With r2SCAN, we obtain for D019 WIr<sub>3</sub> (0001) (film thickness 8.8 Å) a density of states within about 0.2 eV of the Fermi level of 0.697 states/eV per atom.

Calculations on neutral Ga<sub>Sb</sub> (site 4 of 5) in In<sub>4</sub>Ga<sub>2</sub>AsSb<sub>5</sub> (P3m1) (36-site supercell) with HSE06 (remark: doubtful) yield a theoretical widest gap near the Fermi level of 0.222 eV and a theoretical gap between filled and empty levels of 0.000 eV.

Calculations on Bi substituting for Te in CdGa2Se2Te2 (C2) (1 in 10) with GAM yield a theoretical gap between filled and empty levels of 0.218 eV.

With HSE06, we obtain for a (100)-oriented slab of calcium cobalt arsenide (CaCo<sub>4</sub>As<sub>2</sub>) (thickness t ≈ 14 Å (ordered-cell indices), Sb substitution at the outermost As sites) a magnetic moment of 0.93 μB/atom.

Calculations on intermetallic HfZr<sub>2</sub>Zn<sub>3</sub> (110) (P4/mmm) (film thickness 7.0 Å) with r2SCAN+SOC yield a density of states within about 0.2 eV of the Fermi level of 0.987 states/eV per atom.

Calculations on neutral V<sub>Cl</sub> in MnCl<sub>2</sub>Br<sub>2</sub> (P-1) (pure-element reservoirs, 30-atom supercell) with rVV10 yield a formation energy of 1.58 eV.

With r2SCAN, we obtain for a neutral S vacancy (site 2 of 4) in HgZn4S4Se (Cm) (30-atom cell) a mean outward shift of the defect site's first shell of neighbours of -0.360 Å and a largest shift of a host atom of 0.599 Å.

Calculations on Ag substituting for Cu in Ni3CuO (Pm-3m) (1 in 8) with PBEsol yield a density of states within about 0.4 eV of the Fermi level of 1.092 states/eV per atom.

Calculations on intermetallic Ta<sub>2</sub>MoMn (P4/mmm) with PBEsol yield an elastic constant C13 of 156.1 GPa, an elastic constant C33 of 435.1 GPa, an elastic constant C44 of 72.69 GPa, a Poisson's ratio (Hill average) of 0.333, a longitudinal speed of sound in a polycrystal of 5.149 km/s and a transverse speed of sound in a polycrystal of 2.576 km/s.

With PET-MAD-S 1.6 (machine-learned potential), we obtain for the (11-20) surface of SrPdP (P63/mmc) (4.1 Å film) a surface energy of 1.02 J/m2.

Calculations on orthorhombic WTiMo₂S₈ (Imm2) with r2SCAN+D3(BJ) yield a lattice constant a of 3.194 Å, a lattice constant b of 24.41 Å and a lattice constant c of 5.579 Å.

Calculations on Ga<sub>2</sub>TeS (P6<sub>3</sub>mc) with HSE06+D3(BJ) yield a theoretical band gap of 1.47 eV.

Calculations on magnesium zinc oxide (Mg<sub>2</sub>Zn<sub>5</sub>O<sub>7</sub>) (Immm) with PBEsol yield a bulk modulus of 178 GPa.

With optPBE-vdW, we obtain for Zr<sub>5</sub>GeSb<sub>3</sub> (P6<sub>3</sub>/mcm) a density of states within about 0.4 eV of the Fermi level of 0.493 states/eV per atom.

Calculations on intermetallic Ba<sub>5</sub>Ca (Amm2) with BEEF-vdW (remark: doubtful: it includes the strain energy of another functional's geometry) yield a formation energy of 0.03 eV/atom.

With r2SCAN+rVV10, we obtain for Ag substituting for Na in KNaOsCl6 (P312) (1 in 6) a net spin moment of the cell of 12 μB and a largest spin moment on one atom of 1.339 μB.

With r2SCAN, we obtain for Ti8Pd2CoCu (C2/m) a volume of 15.4 Å³/atom.

With SG4, we obtain for titanium molybdenum cobalt silicide (Ti<sub>3</sub>MoCo<sub>2</sub>Si<sub>3</sub>) (Amm2) a density of states within about 0.4 eV of the Fermi level of 0.580 states/eV per atom.

Calculations on NaAg3Te4O14 (C2/m) with SevenNet-0 (machine-learned potential) yield a formation energy of -0.86 eV/atom.

With r2SCAN+D3(BJ), we obtain for Re<sub>2</sub>SSe<sub>3</sub> (P-1) a lattice constant a of 6.559 Å, a lattice constant b of 6.615 Å and a lattice constant c of 6.696 Å.

Calculations on nickel bismuth selenide (Ni<sub>3</sub>Bi<sub>2</sub>Se<sub>2</sub>) (C2/m) with r2SCAN yield a density of states within about 0.4 eV of the Fermi level of 0.333 states/eV per atom.

Calculations on Pb<sub>6</sub>Se<sub>5</sub>Te (10-10) (P-3m1) (film thickness 3.8 Å) with r2SCAN yield a mean distance to the nearest neighbour of 2.769 Å, a distance between the film's outermost nuclei of 3.777 Å and a shortest distance between two atoms of 2.657 Å.

Calculations on the (010) surface of zinc vanadium oxide (ZnVO<sub>3</sub>) (Cmcm) (film thickness 5.1 Å) with HSEsol yield a magnetic moment of 0.20 μB/atom.

With r2SCAN, we obtain for intermetallic MgLa<sub>2</sub>Al (110) (Fm-3m) (film thickness 10.8 Å) a surface energy of 0.85 J/m2.